{"formula": "Ga_i point defect near the interface of a-Al₂O₃ on a-InGaZn₄O₇", "case": "located 0.2 Å inside the amorphous Al₂O₃ layer from interface 1, coordinated by 4 O at charge +3 and by 3 O + 2 Zn at charge +1", "xc": "HSE", "remark": "one site in one model; one charge is only metastable; includes a wider rearrangement of the stack; the defect moves or rebonds away from this site; not converged with the cell's size; its depth differs with its charge; this method missed its lab check; includes rebonding", "1D configuration coordinate offset ΔQ, charge states +3/+1 [amu^½ Å]": 27.8}
{"formula": "Ta(110) with no preadsorbed species", "case": "band of the bend of CH bonded to two C and Ru (mixed with the C-C stretch of CH bonded to two C and Ru; the 4th highest in wavenumber of 6 such; 2 modes per cell) at the reacting site after the step RuCp2 → Ru(C5H5)* + C5H5*, A_cell = 1.2 nm²", "xc": "r2SCAN+rVV10", "remark": "the product may have lower forms", "band composition (share of the assigned motion) [%]": 54}
{"formula": "decomposition of Ni(CH₂CHCH₂)₂* to Ni(CH₂CHCH₂)* + CH₂CHCH₂* on CH₃-covered Al/Ni-terminated NiAl(110) at 6.4 CH₃/nm²", "case": "lateral cell area: 0.94 nm²", "xc": "rev-vdW-DF2", "remark": "this method missed its lab check on clean surfaces' barriers; the barrier may be far too high, as the path may not begin at the reactant's lowest pose; the layer rearranges into a higher form than its reference, and a lower one may exist", "E_a from the adsorbed reactant [eV]": 1.17, "transition-state energy referenced to the vapor-phase reactant [eV]": 0.58}
{"formula": "H₃O⁺-assisted aqueous reaction of H₃PO₄ with the low-k SiOCH model cluster Si(CH₃)(OH)₂-OSiH₃ that breaks the Si–O bond", "case": "1 mol dm⁻³ preassociated etchant, 3 further water molecules treated explicitly, direct adduct-free route, not the lowest-lying one located", "xc": "ωB97M-V/C-PCM//B3LYP-D4", "remark": "this method missed its lab check", "Δ‡G at 25 °C (greatest increase from the reactants or any preceding local minimum) [kJ/mol]": 93.0}